{"compound": "amorphous Al₂O₃ with a surface fluorine density of 7.2 nm⁻²", "system": "C atom (bonded to 2 H, C and Al; one of 2 alike) of intact adsorbed AlEt3, coverage 0.90 × 10¹⁴ cm⁻²", "method": "r²SCAN ΔSCF on r²SCAN+rVV10 geometries", "remark": "its lab check passed, but had no case like this; one small patch, and a learned potential made the glass; the surface is metastable, as it has a lower form; partly dissociated, with a bond stretched by over 18%; a bond of the surface opens", "EB(C 1s) (adsorbate-free surface E_vac = 0, calibrated to one experimental line) [eV]": 289.61}
{"compound": "CH₃-terminated amorphous SiO₂ (4.1 Si-CH₃ nm⁻²)", "system": "C atom (in a molecule with no bond to the surface; bonded to 3 H and C; one of 3 alike) of intact adsorbed GaEt3, coverage 0.69 × 10¹⁴ cm⁻²", "method": "HSE06 ΔSCF on r²SCAN+rVV10 geometries", "remark": "its lab check passed, but had no case like this; one small patch, and a learned potential made the glass", "EB(C 1s) (adsorbate-free surface E_vac = 0, calibrated to one experimental line) [eV]": 289.15}
{"compound": "bare Ru(0001)", "system": "C atom (in C6H14N; bonded to H, N and 2 C; one of 2 alike) of the adsorbed product of the step SiH3(NiPr2) → SiH3* + NiPr2*, coverage 0.99 per nm²", "method": "RPBE ΔSCF on r²SCAN+rVV10 geometries", "remark": "its lab check passed, but had no case like this; the product may have lower forms", "C 1s core-level binding energy relative to EF (calibrated against one experimental peak) [eV]": 285.22}
{"compound": "bare Ir(111)", "system": "C atom (in C6H5CoO; bonded to H, 2 C and Co; one of 5 alike) of the adsorbed product of the step CoCp(CO)2 → Co(C5H5)(CO)* + CO*, coverage 0.98 per nm²", "method": "RPBE ΔSCF on r²SCAN+rVV10 geometries", "remark": "its lab check passed, but had no case like this; the product may have lower forms", "C 1s core-level binding energy relative to EF (calibrated against one experimental peak) [eV]": 284.07}
{"compound": "clean Si(100)-p(2×2) with buckled dimers", "system": "C atom (bonded to H and 2 C, and to Si of the surface; one of 2 alike) of intact adsorbed benzotriazole, coverage 0.85 × 10¹⁴ cm⁻²", "method": "r²SCAN ΔSCF on r²SCAN+rVV10 geometries", "remark": "its lab check passed, but had no case like this", "EB(C 1s) (adsorbate-free surface E_vac = 0, calibrated to one experimental line) [eV]": 289.90}
{"compound": "bare, unpassivated (1̄11) surface of the monoclinic polymorph of HfO₂", "system": "C atom (in C6H16NSi; bonded to 3 H and C; one of 4 alike) of reacted SiH3(NiPr2) (split into C6H16NSi (on O) and H (on Hf)), coverage 0.76 × 10¹⁴ cm⁻²", "method": "PBEsol ΔSCF on r²SCAN+rVV10 geometries", "remark": "its lab check passed, but had no case like this; other products may be lower", "EB(C 1s) (adsorbate-free surface E_vac = 0, calibrated to one experimental line) [eV]": 290.02}
{"compound": "Mo(110)-(2×1)-O (θ = 1/2, 3-fold hollow sites)", "system": "C atom (in C4H10AlO; bonded to H, O and 2 C) of reacted AlMe2(OiPr) (split into C4H10AlO (on Mo and O) and CH3 (on Mo)), coverage 0.89 × 10¹⁴ cm⁻²", "method": "r²SCAN ΔSCF on r²SCAN+rVV10 geometries", "remark": "its lab check passed, but had no case like this; other products may be lower", "C 1s core-level binding energy relative to EF (calibrated against one experimental peak) [eV]": 286.45}
{"compound": "clean TiN(100) surface", "system": "C atom (in C8H10O2Ru; bonded to 3 C and Ru; one of 2 alike) of the adsorbed product of the step Ru(dmbd)(CO)3 → Ru(dmbd)(CO)2* + CO* (dmbd = 2,3-dimethylbutadiene), coverage 0.86 × 10¹⁴ cm⁻²", "method": "RPBE ΔSCF on r²SCAN+rVV10 geometries", "remark": "its lab check passed, but had no case like this; the product may have lower forms; a charge-transfer final state, so the main line may lie higher", "C 1s core-level binding energy relative to EF (calibrated against one experimental peak) [eV]": 284.98}
{"compound": "clean RuAl(110) surface", "system": "C atom (bonded to 3 H and C) of intact adsorbed EtSH, coverage 1.00 × 10¹⁴ cm⁻²", "method": "r²SCAN ΔSCF on r²SCAN+rVV10 geometries", "remark": "its lab check passed, but had no case like this; at best metastable, as a reacted form is lower; the hole is probably overscreened in this small cell", "C 1s core-level binding energy relative to EF (calibrated against one experimental peak) [eV]": 285.37}